* BaTi6O13 (space group P-1), (111) surface, ending in O over 2 O and Ti: r²SCAN surface formation energy 0.89 J m-2